Simulation summary

Task: estimate the r²SCAN ΔSCF on r²SCAN+rVV10 geometries result for a surface O atom (bonded to Si, and to Hf of the adsorbate; 0.3 Å below the adsorbate-free surface's top heavy atom) beside the adsorbed product of the step O-Hf(NEtMe)3* + N2H4 → O-Hf(NEtMe)2(NHNH2)* + HNEtMe (earlier: Hf(NEtMe)4 binds at O-H and loses NEtMe as HNEtMe) on α-cristobalite SiO2(101) with 4.9 single silanols per nm² (coverage 0.61 per nm²) (remark: its lab check passed, but had no case like this; the product may have lower forms).
Answer: core-level O 1s binding energy (from the vacuum level of the adsorbate-free surface, calibrated to one measured line) 536.54 eV, core-level O 1s binding-energy shift (relative to the substrate's own line) -1.43 eV, initial-state part of the O 1s shift (relative to the substrate's own line) -0.76 eV and final-state (screening) part of the O 1s shift (relative to the substrate's own line) -0.67 eV

Q: What does PBEsol ΔSCF on r²SCAN+rVV10 geometries give for a surface O atom (bonded to 3 Al, and to Mo of the adsorbate; level with the adsorbate-free surface's top heavy atom; one of 2 alike) beside reacted MoF6 (split into F4Mo (on Al and O) and 2 × F (on Al)) on bare α-Al2O3(0001) (coverage 0.73 per nm²) (remark: its lab check passed, but had no case like this; other products may be lower)?
A: The core-level O 1s binding energy (from the vacuum level of the adsorbate-free surface, calibrated to one measured line) is 536.40 eV and the core-level O 1s binding-energy shift (relative to the substrate's own line) is 0.94 eV.

Q: What does PBEsol ΔSCF on r²SCAN+rVV10 geometries give for an O atom (bonded to H and C) of intact adsorbed HCOOH on bare Ru(0001) slab (coverage 0.99 per nm²) (remark: at best metastable, as a reacted form is lower)?
A: The core-level O 1s binding energy (from the Fermi level, calibrated to one measured line) is 533.14 eV.

Q: What does HSE06 ΔSCF on r²SCAN+rVV10 geometries give for a surface O atom (bonded to 3 Sn; 1.8 Å below the surface's top heavy atom; one of 6 alike) of hydroxylated rutile SnO2(110), with 4.7 terminal OH and 4.7 bridging OH per nm² (remark: its lab check passed, but had no case like this)?
A: The core-level O 1s binding energy (from the vacuum level, calibrated to one measured line) is 536.35 eV and the core-level O 1s binding-energy shift (relative to the substrate's own line) is 0.32 eV.